Calculated properties

Task: estimate the TASK result for zinc substituting for hafnium near the interface of amorphous HfO₂ on amorphous In₃GaZn₂O₈ (2.0 Å from interface 1 in a-HfO₂, coordinated by 8 O) (remark: one site in one model; a metastable level in HSE06; includes a wider rearrangement of the stack; involves a charge at which the stack's own anions bond to each other; not converged with the cell's size; the same calculation in HSE06 missed its lab check).
Answer: transition level above valence band of amorphous In3GaZn2O8 (0/-1) 0.45 eV

Q: What does r2SCAN give for O interstitial near the amorphous Al₂O₃/amorphous In₃GaZn₂O₈ interface (1.3 Å inside a-Al₂O₃ from interface 1, coordinated by 2 O (q = +2) or 3 Al (q = -2)) (remark: one site in one model; a metastable level in HSE06; the glass itself may hold the carrier; the defect moves or rebonds away from this site; its depth differs with its charge; the same calculation in HSE06 missed its lab check)?
A: The transition level above valence band of amorphous In3GaZn2O8 (-1/-2) is 0.58 eV.